Simulation summary

r2SCAN run on Y3FeC4 (yttrium iron carbide) (space group Immm, #71) finished: DOS(E_F) = 0.28 per eV per atom
r2SCAN run on intermetallic SrNiAl9 (space group P63/mmc, #194) finished: DOS(E_F) = 0.28 per eV per atom